Calculated properties

With DFT (r2SCAN), we obtain for the (C_Si + N_i) complex in Si (charge 0, C1 symmetry, local vibrational mode: the 2nd highest of 5) a Δω_harm (¹⁴N → ¹⁵N at the defect N) of -18.7 cm⁻¹.

Calculations on Li_Ga in GaN (charge 0, Cs but nearly C3v symmetry, local vibrational mode: the 2nd highest of 5, mainly a stretch of N-Li, in a phonon gap) with DFT (r2SCAN) (remark: its lab check passed, but had no case like this) yield a harmonic isotope shift for ⁷Li → ⁶Li substitution at the defect Li site of 7.8 cm⁻¹ and a harmonic wavenumber shift Δν for ¹⁵N-for-¹⁴N substitution at one nitrogen atom 2.10 Å from the defect's lithium of -7.5 cm⁻¹.

With DFT (r2SCAN), we obtain for the (P_Si + C_i) complex in 4H-SiC (4H polytype, charge -1, C1 but nearly Cs symmetry, local vibrational mode: the 3rd highest of 3, in a phonon gap) (remark: its lab check passed, but had no case like this) a ¹²C→¹³C isotope shift of the harmonic frequency for the defect's C atom of -2.3 cm⁻¹ and an isotopic shift Δω in the harmonic approximation (¹³C relative to ¹²C at a site 1.83 Å from the P of the defect) of -5.0 cm⁻¹.

With DFT (r2SCAN), we obtain for Si on Hf's site next to interstitial H in HfO2 in Pca21 (charge -1, C1 symmetry, local vibrational mode: the 4th highest of 6, a bend or wag of H across its bond to Si) (remark: its lab check passed, but had no case like this) a Δω_harm (²⁸Si→³⁰Si at defect Si) of -5.1 cm⁻¹ and a Δω_harm (¹⁶O → ¹⁸O at an O site 1.64 Å from the defect Si) of -18.7 cm⁻¹.